- beryllium carbonate in Pna2_1, no. 33: r²SCAN heat of formation -2.02 eV per atom; vs expt.: BeCO3 (phase not stated): formation enthalpy -245 kcal/mol (298.15 K)
- CuAu-ordered InGaSb2 in P-4m2: r²SCAN heat of formation -0.22 eV per atom
- NaGaTe2 in I4/mcm, no. 140: PBE heat of formation -0.59 eV per atom
- potassium fluoride in F-43m, no. 216: r²SCANh heat of formation -2.81 eV per atom; vs expt.: KF (Fm-3m): formation enthalpy -567.3 kJ/mol (298 K)